Computed values

According to DFT (r2SCAN), trigonal Cr₂GaAgO₈ in #147 has a mh* (ab plane) of 14 mₑ and a hole eff. mass (c direction) of 8.0 mₑ.

According to DFT (r2SCAN), LaCeTaN4 in Cmcm has an effective hole mass parallel to a of 0.57 mₑ, an effective hole mass parallel to b of 0.65 mₑ and a hole eff. mass (c direction) of 1.2 mₑ.

According to r²SCAN+rVV10, rhombohedral MnBi₆Se₁₀ in #166 has a mh* (ab plane) of 0.67 mₑ and a hole eff. mass (c direction) of 1.8 mₑ.

According to DFT (r2SCAN), CsIrO4 in C2/c has a hole eff. mass (c direction) of 0.77 mₑ, an effective hole mass mh along the reciprocal axis a* of 36 mₑ and an effective hole mass parallel to b of 37 mₑ.

According to r²SCAN+rVV10, monoclinic Hg₃K₂Ge₂S₈ in #5 has a mh* at 18° from [101̄] of 0.62 mₑ, an effective hole mass parallel to b of 0.97 mₑ and a mh* at 18° from [101] of 1.2 mₑ.

At the r²SCAN+rVV10 level, triclinic C₃₄H₂₂N₄O₈ in #2 shows a mh at 12° to [100] of 7.0 mₑ and an effective mass of holes at 4° to the b-axis of 33 mₑ.

According to r²SCAN+rVV10, HfI4 in C2/c has an effective hole mass parallel to a of 1.6 mₑ, an effective hole mass parallel to b of 1.6 mₑ and an effective mass of holes along c* of 8.5 mₑ.

At the r²SCAN+U level, Magnéli phase Ti₆O₁₁ shows an effective hole mass parallel to b of 1.2 mₑ and an effective mass of holes at 11° to the bc-plane normal of 50 mₑ.

At the DFT (r2SCAN) level, rhombohedral Tl₂GeTe₃O₁₂ in #166 shows a mh* (ab plane) of 4.3 mₑ and a hole eff. mass (c direction) of 2.1 mₑ.

According to DFT (r2SCAN), triclinic Bi₁₁O₂₀P in #1 has a mh* at 11° from [11̄1] of 4.8 mₑ, a mh* at 8° from [101̄] of 7.2 mₑ and a mh* at 6° from [111] of 17 mₑ.

At the r²SCAN+U+rVV10 level, rhombohedral Mn₂AgNaBr₆ in #146 shows a mh* (ab plane) of 3.1 mₑ and a hole eff. mass (c direction) of 2.8 mₑ.

At the r²SCAN+U level, Zn2FeRh3O8 in R-3m shows a mh* (ab plane) of 2.5 mₑ and a hole eff. mass (c direction) of 3.0 mₑ.

At the r²SCAN+rVV10 level, monoclinic NpScK₂Se₄ in #10 shows an effective hole mass parallel to b of 0.26 mₑ, an effective mass of holes at 2° to the bc-plane normal of 5.8 mₑ and an effective mass of holes at 2° to the c-axis of 20 mₑ.

According to DFT (r2SCAN), rhombohedral Ho₃PmLi₄Se₈ in #166 has a mh* (ab plane) of 1.9 mₑ and a hole eff. mass (c direction) of 0.35 mₑ.

At the DFT (r2SCAN) level, trigonal ScAgSe₂ in #164 shows a mh* (ab plane) of 0.33 mₑ and a hole eff. mass (c direction) of 0.65 mₑ.

At the DFT (r2SCAN) level, monoclinic MgHgSe₂O₈ in #12 shows a hole eff. mass (c direction) of 2.5 mₑ, an effective hole mass parallel to b of 2.6 mₑ and an effective hole mass mh along the reciprocal axis a* of 6.0 mₑ.